Simulation summary

LiMnVF6 (P321); r²SCAN+U; shear modulus of elasticity: 28 GPa; modulus of elasticity: 75 GPa
CeS2Br2 (C2/m); r²SCAN+rVV10; shear modulus of elasticity: 8 GPa; modulus of elasticity: 20 GPa
NaZnSb2 (Pmmn); r²SCAN+rVV10; shear modulus of elasticity: 11 GPa; modulus of elasticity: 30 GPa
gadolinium orthovanadate (I41/amd); r2SCAN; shear modulus of elasticity: 49 GPa; modulus of elasticity: 130 GPa
parkerite-type Rh3Bi2S2; r2SCAN; shear modulus of elasticity: 28 GPa; modulus of elasticity: 75 GPa
Sr2EuSbO6 (P21/c); r2SCAN; shear modulus of elasticity: 65 GPa; modulus of elasticity: 169 GPa
Mg4Au2In5 (P2/m); r2SCAN; shear modulus of elasticity: 23 GPa; modulus of elasticity: 60 GPa
Sr2Cu2In (Immm); PBEsol; shear modulus of elasticity: 20 GPa; modulus of elasticity: 51 GPa
L10 PdPt (P4/mmm); r²SCAN+rVV10; shear modulus of elasticity: 65 GPa; modulus of elasticity: 177 GPa
Mg2CdBi2 (P3m1); r²SCAN+rVV10; shear modulus of elasticity: 15 GPa; modulus of elasticity: 41 GPa
protoenstatite (magnesium metasilicate); r2SCAN; shear modulus of elasticity: 70 GPa; modulus of elasticity: 174 GPa [expt.: shear modulus = 63 GPa (protoenstatite, 298 K, isotropic average); MgSiO3 (phase not stated): Young's modulus = 90 GPa (ceramic)]
Ho2Ni2Cd3 (Cmmm); r2SCAN; shear modulus of elasticity: 25 GPa; modulus of elasticity: 68 GPa
Y2CSe (R-3m); r2SCAN; shear modulus of elasticity: 73 GPa; modulus of elasticity: 178 GPa
La4Pt2Bi (Cmcm); r²SCAN+rVV10; shear modulus of elasticity: 18 GPa; modulus of elasticity: 49 GPa
TaGe2 (P6222); PBEsol; shear modulus of elasticity: 116 GPa; modulus of elasticity: 283 GPa
thiospinel CuIr2S4; r2SCAN; shear modulus of elasticity: 51 GPa; modulus of elasticity: 134 GPa